Simulation summary

Formula & Symmetry & System & observed & Method & Remark & Result \\
\hline
PbRu2HfO6 & #123 & - & - & DFT (PBEsol) & - & density of states at the Fermi level 0.629 states/eV per atom \\
AuCoSn2 & #44 & - & - & DFT-LDA & - & density of states at the Fermi level 0.524 states/eV per atom \\
YGa3N4 & #65 & fixed YSc3N4 cell & - & r2SCAN meta-GGA & - & density of states at the Fermi level 0.074 states/eV per atom \\
Pd2CuAg & C2/m & on the lattice of Pd2AuAg & - & DFT (PBE) & - & density of states at the Fermi level 0.562 states/eV per atom; mean Fermi velocity 5.329 10⁵ m/s \\
BiAuNAs & #160 & under 3 GPa pressure & - & DFT (PBE) & - & density of states at the Fermi level 0.663 states/eV per atom; mean Fermi velocity 3.732 10⁵ m/s \\
BePbAs2 & #160 & fixed BeSnAs2 cell & - & DFT (PBEsol) & - & density of states at the Fermi level 0.111 states/eV per atom \\
GaAs & P63/mmc & - & - & LDA (VWN) & - & density of states at the Fermi level 0.444 states/eV per atom; mean Fermi velocity 8.043 10⁵ m/s \\
ScCd4 & #87 & uniaxial strain ε = -1% along [001] & - & AM05 & - & density of states at the Fermi level 0.527 states/eV per atom \\
Ti3Sn & #221 & - & - & DFT-LDA & - & density of states at the Fermi level 1.184 states/eV per atom; mean Fermi velocity 2.156 10⁵ m/s \\
CuGaTi2O6 & #123 & - & - & PBEsol+U & - & density of states at the Fermi level 0.432 states/eV per atom; spin polarisation near the Fermi level -22.81 %; largest spin moment on one atom 0.082 μB \\
VWC2 & P3m1 & on the lattice of TaWC2 & - & DFT (PBE) & - & density of states at the Fermi level 0.748 states/eV per atom; mean Fermi velocity 2.982 10⁵ m/s \\
TiSiS2 & Pmm2 & - & - & TPSS & - & density of states at the Fermi level 0.174 states/eV per atom; mean Fermi velocity 4.513 10⁵ m/s \\
WReS2Se2 & #187 & under 4 GPa pressure & - & optB88-vdW & doubtful & density of states at the Fermi level 0.396 states/eV per atom \\
PbGe & #194 & under 4.5 GPa pressure & - & r2SCAN meta-GGA & - & density of states at the Fermi level 0.518 states/eV per atom \\
Ta2MoHg & Fm-3m & - & - & DFT (PBEsol) & doubtful & density of states at the Fermi level 0.253 states/eV per atom \\
CoFe & Cmm2 & +4.5% biaxial strain in the (010) plane & unstrained Fe0.5Co0.5 (B2, Pm-3m): ordered moment = 3 μB (for Fe, ordered alloy, approximate value, polarised neutron diffraction) & DFT (PBEsol) & - & density of states at the Fermi level 1.114 states/eV per atom; spin polarisation near the Fermi level -62.68 %; largest spin moment on one atom 2.564 μB; mean in-plane stress, positive in tension 14.47 GPa \\